According to r2SCAN+rVV10, the clean m-ZrO$_{2}$(-111) surface with an adsorbed Cu_3 cluster (lowest heaped or upright form) has a shortest Cu-Cu distance within the cluster of 2.26 Å, a shortest distance to a surface O atom of 1.87 Å, a net Bader charge on the cluster of 0.14 e, a net Hirshfeld spin moment on the cluster of 0.6 μB and an adhesion energy against the free cluster frozen in this shape (positive if bound) of 3.16 eV.
At the PBEsol on HSE06 geometries level, a N–vacancy defect pair (NO–VO) in sapphire (aluminum(III) oxide) (charge +2, spin 1/2, about C1 symmetry, nucleus: N with 4 Al at 1.86 to 2.21 Å, part of the defect and with the most spin) shows an isotropic ¹⁴N hyperfine coupling a of 17.6 MHz, an axial ¹⁴N hyperfine coupling b (A∥ = a + 2b) of 34.7 MHz, a quadrupole coupling eQVzz/h of ¹⁴N of 4.97 MHz and a net spin on the atom (in its Voronoi cell) of 0.740 electrons.
At the rev-vdW-DF2 on r2SCAN+rVV10 geometries level, one Pt atom on free-standing monolayer 1H-MoS2 with O in place of both S atoms of one column (remark: the same calculation in r2SCAN+rVV10 missed its lab check; a site away from the opening is lower) shows a binding energy (at its deepest site, against the free atom, positive if bound) of 2.79 eV and an energy relative to an adatom on the pristine sheet (at its deepest site) of 0.29 eV.
At the r2SCAN+rVV10 level, an F atom (bonded to 3 Mo of the surface; one of 3 alike) of reacted ClF3 (split into Cl (on Mo) and 3 × F (on Mo)) on bare Mo(110) slab (coverage 0.89 per nm²) (remark: other products may be lower) shows a shortest bond length F-Mo (to the surface) of 2.12 Å, a longest bond length F-Mo (to the surface) of 2.31 Å and a height above the adsorbate-free surface's top heavy atom of 1.5 Å.
According to LDA, wurtzite-structure AlN containing 4.17 at.% lithium and 4.17 at.% vanadium relative to total cations (stress-free, one quasi-random Al44Li2V2N48 cell, lowest unconstrained path found for polarization reversal in 48 formula units) (remark: not checked against measurements) has a switching barrier of 84.7 meV per formula unit.
At the rev-vdW-DF2 level, CH3CCH3 adsorbed on N/Ti-terminated TiN(100) (remark: this method missed its lab check) shows a formation energy (against CH4(g) and H2(g)) of 2.95 eV.
According to r2SCAN-D4//ωB97X-D3(BJ), the gas-phase dissociative ionization e⁻ + SnMe2(iPr) → SnMe(iPr) + CH3⁺ + 2 e⁻ (remark: not checked against measurements) has a thermochemical threshold energy at 0 K of 11.83 eV.
At the RPBE level, Ga on a lattice site (GaNi) in nickel shows a local moment on the solute of -0.1 μB and a change in the total moment from the defect of -2.2 μB.